DFT results

interstitial-type H defect near the boundary of non-crystalline HfO$_2$ on non-crystalline SiO$_2$, host a-SiO$_2$, depth from interface 2: 4.0 Å, bonded neighbors: 1 O at q = +1, 1 Si at q = -1 | TASK (remark: one site in one model; shallow levels aren't counted; includes a wider rearrangement of the stack; its depth differs with its charge) | preferred charge state for a Fermi level at the valence band top of amorphous HfO$_2$ 1 e | thermodynamically stable charge state for E$_F$ at the a-HfO$_2$ CBM -1 e
vacant O site near the boundary between non-crystalline HfO$_2$ and non-crystalline Al$_2$O$_3$, 0.1 Å from interface 1 on the amorphous Al$_2$O$_3$ side | r2SCAN (remark: one site in one model; shallow levels aren't counted; probably a metastable form; a lower structure may be missing) | preferred charge state for a Fermi level at the valence band top of amorphous HfO$_2$ 2 e